Compound & Symmetry & Functional & Result \\
\hline
AuCOBr & Pmmn & r2SCAN+D3(BJ) & theoretical band gap 3.03 eV \\
Ga5AlAs4Sb2 & Pmm2 & hybrid DFT (HSE06) & theoretical band gap 0.84 eV \\
TlGa3Al2As6 & P3m1 & GFN1-xTB (tight binding) & bulk modulus B 52 GPa \\
CrW2 & C2/m & hybrid DFT (HSE06) & theoretical band gap 0.00 eV \\